crystal, case, functional, remark, XPS chemical shift of Al 2p3/2 from the substrate component [eV]
clean (0001)-oriented α-Al2O3 surface, "Al atom (in C4H10AlO; bonded to O and C, and to 3 O of the surface) of reacted AlMe2(OiPr) (split into C4H10AlO (on Al and O) and CH3 (on Al)), coverage 0.73 × 10¹⁴ cm⁻²", HSE06 ΔSCF on r2SCAN+rVV10 geometries, "its lab check passed, but had no case like this; other products may be lower", 1.38